Simulation summary

In2AlGaS6 (R3)
functional: PBE
remark: doubtful: it includes the strain energy of another functional's geometry
formation energy: -0.63 eV/atom

MgZn2Te3 (Imm2, no. 44)
functional: LDA
remark: doubtful: it includes the strain energy of another functional's geometry
formation energy: -0.52 eV/atom

BiSbRuFeO6 (R3, no. 146)
functional: PBEsol
formation energy: -1.13 eV/atom

NbW3S4Se4 (Cm, no. 8)
functional: r2SCAN+D3(BJ)
formation energy: -0.87 eV/atom